Calculated properties

* Nb13In3 [Fm-3], (111) facet: r2SCAN E_vac − E_F 3.93 eV
* Mo2Be [I4/mcm], (100) facet: r2SCAN E_vac − E_F 4.33 eV